DFT results

Bi1 I1 O6 Pb1 (space group P312, trigonal) was studied in r²SCAN, where its nearest neighbours (I–O) equals 1.90 Å, its nearest neighbours (Bi–O) equals 2.35 Å and its nearest neighbours (Pb–O) equals 2.59 Å.